[r2SCAN meta-GGA] Ba16GeO32Sn7 in C2/m, No. 12, (20-1) face: γ_surf = 0.5 J/m^2